Computed values

* Rh2NiTe4 (Cm): LAK (remark: doubtful: it includes the strain energy of another functional's geometry) alloy formation enthalpy from the C2/m parent compounds Rh3Te4 and Ni3Te4 -1.780 meV/atom